DFT results

| crystal | symmetry | system | functional | remark | result |
|---|---|---|---|---|---|
| ordered Hg0.25Zn0.75S0.5Se0.5 | Pmm2, orthorhombic | - | PBEsol | - | hole effective mass mh* harmonically averaged over directions 0.205 m_e; polycrystalline shear modulus in the Voigt-Reuss-Hill approximation 25.69 GPa; Hill Young's modulus EH 68.35 GPa; VRH Poisson's ratio 0.330; polycrystalline longitudinal sound velocity 4.184 km/s |
| MgCu2SiSSe3 | Cm | - | r2SCAN | - | hole effective mass mh* harmonically averaged over directions 0.517 m_e |
| CsLuZnF6 | P312, trigonal | - | PBEsol | doubtful | hole effective mass mh* harmonically averaged over directions 7.083 m_e |
| SnO2 | Fd-3m, cubic | +3% shear strain between [110] and [001] | PBEsol | doubtful | hole effective mass mh* harmonically averaged over directions 3.226 m_e |
| ordered W0.25Mo0.75Se2 | P-6m2, hexagonal | - | rev-vdW-DF2 | - | hole effective mass mh* harmonically averaged over directions 1.028 m_e |
| ordered MgBe2Se1.5Te1.5 | P3m1, trigonal | on the lattice of Cd2Be4Se3Te3 | LDA | - | hole effective mass mh* harmonically averaged over directions 0.443 m_e |
| K2TeBr4I2 | C2/m, monoclinic | -3% biaxial strain in the (010) plane, other dimensions held | r2SCAN | - | hole effective mass mh* harmonically averaged over directions 0.955 m_e; E(ε) − E(0) 6.848 meV atom⁻¹; half-trace of the in-plane stress tensor (compression negative) -1.016 GPa |
| TiSn4C5 | P3m1, trigonal | - | r2SCAN+SOC | - | hole effective mass mh* harmonically averaged over directions 0.506 m_e |
| In3Al3P4As2 | P3m1, trigonal | +3% biaxial strain in the (0001) plane | MS0 | - | hole effective mass mh* harmonically averaged over directions 0.263 m_e; E(ε) − E(0) 20.22 meV atom⁻¹; half-trace of the in-plane stress tensor (compression negative) 4.429 GPa |
| Al3SbO7 | R3m, rhombohedral | - | PBEsol | - | hole effective mass mh* harmonically averaged over directions 2.399 m_e; polycrystalline shear modulus in the Voigt-Reuss-Hill approximation 66.01 GPa; Hill Young's modulus EH 169.7 GPa; elastic modulus C11 242.8 GPa; elastic modulus C12 119.7 GPa |
| Rb2GeClBr5 | I4mm, tetragonal | +1.6% biaxial strain in the (001) plane | PBEsol | doubtful | hole effective mass mh* harmonically averaged over directions 1.076 m_e |
| C18H10Cl2O2S2 | P-1, triclinic | at 1 GPa | r2SCAN+D4 | doubtful | hole effective mass mh* harmonically averaged over directions 4.496 m_e |